Simulation summary

* diamond cubic elemental silicon in Fd-3m, titanium in an interstitial position (Ti_i), charge +2, spin 1, about C3v symmetry, nucleus: Si with 4 Si at 2.36 to 2.47 Å and 1 Ti at 2.74 Å, 2.74 Å from the atom with the most spin, mean of 3 alike: r2SCAN on HSE06 geometries (remark: the isotropic part lacks core polarization) isotropic part of the ²⁹Si hyperfine tensor 3.47 MHz, silicon-29 dipolar hyperfine coupling constant (A∥ − A_iso)/2 -1.97 MHz